With r2SCAN, we obtain for hexagonal Mg4Pt2InSi (magnesium platinum indium silicide) (P-6m2, #187) a total DOS at the Fermi energy calculated with SOC of 0.16 per eV per atom.

Calculations on trigonal La3P2Se (P-3m1, #164) with r2SCAN+rVV10 yield a La 5d electron count per atom (filled states) of 2.0, a La 4f electron count per atom (filled states) of 0.2, a barycentre of the filled part of the La 4f band referenced to the Fermi energy of -2.37 eV, a P 3p electron count per atom (filled states) of 3.8, a barycentre of the filled part of the P 3p band referenced to the Fermi energy of -2.47 eV and a Se 4p electron count per atom (filled states) of 4.6.

Calculations on TiFe4Si2 (P42/mnm) with HSE06 yield a calculated band-gap energy of 0.00 eV.

With HSE06, we obtain for monoclinic YCuSe2 (yttrium copper selenide) (P2_1/c, #14) a calculated smallest direct gap of 1.79 eV and a calculated Eg^SOC of 1.74 eV.

Calculations on monoclinic MnTi2Se6 (manganese titanium selenide) (C2/m, #12) with r2SCAN+rVV10 (remark: metallic, and in good metals electrons carry most of the heat) yield a B/G of 1.66, a longitudinal sound velocity of 3.44 km/s, a shear wave velocity of 1.99 km/s, a mean acoustic wave velocity of 2.21 km/s, a Debye temperature (ΘD) of 235 K and a κph,min of 0.53 W/(m·K).

With r2SCAN+rVV10, we obtain for rhombohedral PtPo (R-3m, #166) a ΔHf of -0.23 eV atom⁻¹.

Calculations on A-site-ordered perovskite NdCu3Fe4O12 with r2SCAN+U yield a ΔHf of -1.57 eV atom⁻¹.

With r2SCAN, we obtain for orthorhombic SrAgIn intermetallic (Pnma, #62) an unscreened plasma energy of the conduction electrons of 3.12 eV, a lowest principal unscreened plasma frequency of 2.69 eV, a lowest plasmon energy of 10.56 eV, a plasmonic quality factor −ε1/ε2 at 633 nm of 0.24, an αs (opaque sample) of 38 % and a visible light transmittance of a 10 nm film of 23 %.

With r2SCAN, we obtain for rhombohedral Zn3Ga4Al intermetallic (R-3m, #166) an Al 3p electron count per atom (filled states) of 1.9 and a barycentre of the filled part of the Al 3p band referenced to the Fermi energy of -4.60 eV.

With r2SCAN, we obtain for monoclinic La2Ru2CP2 (C2/m, #12) a plasma energy ħω_p of 3.13 eV, an rms band velocity at the Fermi level of 3.67 ×10⁵ m/s, a bulk resistivity × electron mean free path of 19.6 ×10⁻¹⁶ Ω m², a minimum plasma frequency of 2.41 eV, a largest principal plasma frequency of 3.60 eV and a resistivity scaling figure of merit ρλ for the best axis of 15.1 ×10⁻¹⁶ Ω m².

With r2SCAN, we obtain for Ti5Co6Ni (Immm) an elastic tensor component C44 of 103 GPa, an elastic tensor component C55 of 65.5 GPa and an elastic tensor component C66 of 101 GPa.

Calculations on Mg3Zn7Ga2 (R-3m) with r2SCAN yield a plasma energy ħω_p of 6.11 eV, an rms band velocity at the Fermi level of 9.29 ×10⁵ m/s, a bulk resistivity × electron mean free path of 13.1 ×10⁻¹⁶ Ω m², a minimum plasma frequency of 5.75 eV, a largest principal plasma frequency of 6.28 eV and a resistivity scaling figure of merit ρλ for the best axis of 12.8 ×10⁻¹⁶ Ω m².

With r2SCAN+rVV10, we obtain for cubic BaInBi4 intermetallic (F-43m, #216) a calculated band-gap energy of 0.00 eV.

With r2SCAN+U, we obtain for rhombohedral BaPuO2 (barium plutonium oxide) (R-3m, #166) an O 2p electron count per atom (filled states) of 4.9 and a barycentre of the filled part of the O 2p band referenced to the Fermi energy of -5.13 eV.

With HSE06, we obtain for BaIn2UBr8 (P2/m) a calculated smallest direct gap of 2.17 eV.

Calculations on hexagonal RuSn6Bi2 intermetallic (P-62m, #189) with r2SCAN+rVV10 yield a Bi quadrupolar coupling magnitude of 248 MHz and a highest nuclear quadrupole resonance frequency of bismuth of 41.4 MHz.

Calculations on NaNpSe2 (R-3m) with r2SCAN+rVV10 yield a magnitude of the Np spin magnetic moment with spin-orbit coupling of 3.61 μB and a net μ_spin (SOC) of 3.88 μB per formula unit.

With r2SCAN, we obtain for monoclinic KLiYF5 (potassium lithium yttrium fluoride) (P2_1/c, #14) a me* (DOS) of 0.66 m_0, a CB effective density of states at 300 K of 1.3e+19 per cm³, a splitting between the lowest and second-lowest conduction bands of 0.61 eV, a hole mass of 7.4 m_0, a hole DOS mass mdh of 20 m_0 and a 300 K effective density of valence-band states NV of 2.2e+21 per cm³.

Calculations on In2Te2S (I41md) with GW (G0W0 from r2SCAN) yield a calculated smallest direct gap of 2.30 eV, a quasiparticle weight at the valence band maximum of 0.76, a quasiparticle residue at the bottom of the conduction band of 0.79, a calculated Eg^SOC of 2.21 eV and a calculated SOC-corrected minimum direct gap of 2.21 eV.

With r2SCAN, we obtain for orthorhombic UMoB4 (uranium molybdenum boride) (Cmmm, #65) a magnetic moment of 0.00 Bohr magnetons per atom.

Calculations on Cu2Se3 (Fdd2) with r2SCAN yield a ⟨q_Bader⟩(Cu) of 0.52 e and a ⟨q_Bader⟩(Se) of -0.35 e.

With r2SCAN, we obtain for Sc2Pt2Ga3Si (Cm) a mean Sc Bader volume of 11.2 Å3, a mean Pt Bader volume of 23.9 Å3, a mean Ga Bader volume of 15.7 Å3 and a mean Si Bader volume of 14.9 Å3.

With r2SCAN, we obtain for cubic Na10CaSn12 intermetallic (I-43m, #217) an energy separation between the two highest valence bands of 0.00 eV.

Calculations on Y2Mn2O7 (Fd-3m) with HSE06 yield a calculated band-gap energy of 2.64 eV.